tetragonal Ti2MnFe [P4/mmm] was studied in vdW-DF-C09, where its total magnetic moment per atom equals 0.1 Bohr magnetons per atom.